Calculated properties

| Crystal | System | Method | Remark | Energy of mixing from Bi2Te2Se and Bi2Te2S as such sheets [meV/atom] |
|---|---|---|---|---|
| Bi6Te6SeS2 | sheet | LDA | doubtful: it includes the strain energy of another functional's geometry | 2.742 |